{"formula": "Al4As3P", "sg": "P-43m", "xc": "PET-OMat-S+D3(BJ) (machine-learned potential)", "shear modulus (Hill average) [GPa]": 40.93, "Young's modulus (Hill average) [GPa]": 104.1, "elastic constant C11 [GPa]": 112.4, "elastic constant C12 [GPa]": 57.87, "elastic constant C44 [GPa]": 53.75, "Poisson's ratio (Hill average)": 0.272}